DFT results

compound	space group	system	theory	result
TiAgCuAl9	P4mm	neutral Ag-on-Al antisite (next to 8 Al and 4 Ti), 24-atom cell, from the pure elements	GGA-PBEsol	E_form 0.51 eV
Zr4Nb2C3N3	C2/m	neutral C vacancy (site 2 of 2), 36-atom cell	r²SCAN	average displacement of first-nearest-neighbor atoms away from the defect site 0.104 Å; maximum displacement of a host atom from its unrelaxed position 0.157 Å
Cu₄MnSc₅	P4/mmm	(101) face, slab thickness = 12.5 Å	GGA-PBEsol	E_vac − EF 3.54 eV
W₃NbSe₄Te₄	Pm	neutral tellurium vacancy (VTe) (site 2 of 4), simulation box of 24 atoms	r²SCAN	DOS within ~0.4 eV of EF 0.400 states/eV per atom